First-principles data

| Crystal | Symmetry | System | Method | Remark | Result |
|---|---|---|---|---|---|
| monoclinic HfO2 | P21/c | interstitial H next to interstitial N, net spin 0 μB at charge +2 and 1 μB at charge +1, in a metastable form at charge +2 | DD-r2SCAN | a lower electronic state was found; one charge is never the lowest (negative U); one vibration describes it poorly; the host also self-traps holes; such barriers missed their lab check, and real ones can be far lower | classical capture barrier from the configuration-coordinate curves (hole capture at charge +1) 0.00 eV |
| 4H-silicon carbide | - | substitutional gold on the silicon site, on the hexagonal site of Si, net spin 2 μB at charge -1 and 1 μB at charge -2 | DD-r2SCAN | from an extrapolated curve; such barriers missed their lab check, and real ones can be far lower | classical capture barrier from the configuration-coordinate curves (electron capture at charge -1) 0.86 eV |
| β-silicon nitride | P6$_3$/m, hexagonal | substitutional germanium on the nitrogen site, on the N site with 3 Si neighbours at a mean 1.73 Å, net spin 0 μB at charge +1 and 1 μB at charge 0 | r²SCAN | one charge is never the lowest (negative U); from an extrapolated curve; such barriers missed their lab check, and real ones can be far lower | classical capture barrier from the configuration-coordinate curves (electron capture at charge +1) 0.21 eV |
| low quartz (silica) | - | oxygen interstitial, net spin 1 μB at charge -1 and 0 μB at charge -2, in a metastable form at charge -2 | HISS | from an extrapolated curve; such barriers missed their lab check, and real ones can be far lower | classical capture barrier from the configuration-coordinate curves (hole capture at charge -2) 2.25 eV |